Calculated properties

- Fe2PtNi [Pmmm, No. 47], +4.5% biaxial strain in the (010) plane: PBEsol near-Fermi-level density of states (DOS, window half-width ≈ 0.2 eV) 0.802 states/eV per atom, ⟨vF⟩ 3.197 10⁵ m/s, degree of spin polarisation around EF -60.37 %, largest local magnetic moment (spin contribution) 2.780 μB, elastic strain energy 37.84 meV/atom, average in-plane stress (σxx + σyy)/2 (tensile > 0) 9.550 GPa
- GaInO3 [R32, No. 155], +1.5% uniaxial strain along [0001], other dimensions held: r²SCAN (remark: doubtful) mh* (harmonic average over directions) 2.518 m₀
- B2PN [P-4m2, No. 115]: r²SCAN mean atomic volume 9 Å³/atom
- KTlTeCl6 [P4/nmm]: PET-OMat-S (machine-learned potential) formation energy from the elements -1.2 eV atom⁻¹
- TaTi2C3 [P-3m1]: PBEsol formation energy from the elements -0.9 eV atom⁻¹
- Al2B3N5 [C2], +3% biaxial strain in the (001) plane: PBEsol mh* (harmonic average over directions) 0.658 m₀, elastic strain energy 22.77 meV/atom, average in-plane stress (σxx + σyy)/2 (tensile > 0) 15.88 GPa
- Sc2AlBN4 [P3m1, No. 156], at 8 GPa: PBEsol lattice parameter a 3.162 Å, cell parameter along the c axis 9.969 Å, D_calc 3.535 g/cm^3, ⟨dNN⟩ 1.790 Å, average nearest-neighbor distance at the 4-coordinate Sc site 2.000 Å
- γ′-tetranickel nitride: PBEsol near-Fermi-level density of states (DOS, window half-width ≈ 0.2 eV) 1.587 states/eV per atom, degree of spin polarisation around EF -54.10 %, largest local magnetic moment (spin contribution) 0.696 μB
- Ba3ZrTi2O9 [P4/mmm, No. 123]: PBE mean atomic volume 14 Å³/atom
- AlB2-type MgB2 [P6/mmm]: r²SCAN (remark: without LO-TO splitting) highest phonon wavenumber at q = 0 (without LO–TO splitting) 710 cm-1
- Al4P3As [R3m, No. 160]: r2SCAN+D3(BJ) formation energy from the elements -0.7 eV atom⁻¹
- MgZnO2 [P3m1], +2% uniaxial strain along [0001], other dimensions held: PBEsol ⟨dNN⟩ 1.985 Å, distance from magnesium to the closest atom in its first coordination shell 1.973 Å, maximum first-shell bond length around magnesium 2.004 Å
- PbZnSSe [P3m1, No. 156]: PBEsol+U mh* (harmonic average over directions) 0.470 m₀
- Mg4SnSiO8 [P3m1, No. 156]: MACE-MPA-0 (machine-learned potential) incompressibility 96 GPa
- Cu3GeO4 [Cm, No. 8]: r2SCAN+rVV10 near-Fermi-level density of states (DOS, window half-width ≈ 0.2 eV) 0.478 states/eV per atom
- W2SeTe3 [P-3m1, No. 164], P-3m1 order with 5% unlike pairs: PBE+D3(BJ) D_calc 9.933 g/cm^3, ⟨dNN⟩ 2.665 Å, lattice parameter a 3.443 Å, cell parameter along the c axis 27.02 Å
- spinel MgTi2O4: PET-OMat-S (machine-learned potential) mean atomic volume 11 Å³/atom
- YPd3N2I2 [Cc, No. 9], -4.5% biaxial strain in the (001) plane, other dimensions held: PBE near-Fermi-level density of states (DOS, window half-width ≈ 0.4 eV) 0.442 states/eV per atom, elastic strain energy 24.59 meV/atom, average in-plane stress (σxx + σyy)/2 (tensile > 0) -4.043 GPa
- Ge3N2 [R3m]: LDA near-Fermi-level density of states (DOS, window half-width ≈ 0.2 eV) 0.251 states/eV per atom
- cubic strontium zirconium trioxide [Pm-3m, No. 221], +2% biaxial strain in the (111) plane: WC calculated E_gap 2.9 eV
- AlBN2 [P-6m2, No. 187]: GW (G₀W₀@PBEsol) calculated E_gap 4.0 eV
- Ge2SbBiTe5 [P3m1, No. 156]: PBEsol mh* (harmonic average over directions) 0.057 m₀
- Ge4S3Se5 [C2], -1% biaxial strain in the (001) plane: r²SCAN calculated Eg (direct) 2.254 eV
- HfZrTiN3 [P3m1, No. 156], +3% biaxial strain in the (0001) plane: PBEsol lattice strain perpendicular to the (0001) planes -2.411 %